Computed values

r²SCAN gives substitutional chlorine on the arsenic site in aluminium arsenide a nearest-neighbor Cl-Al distance (charge state +2) of 2.59 Å, a chlorine displacement from the lattice site in the +2 charge state of 0.12 Å, a nearest-neighbor Cl-Al distance (charge state 0) of 2.33 Å and a chlorine displacement from the lattice site in the 0 charge state of 0.97 Å.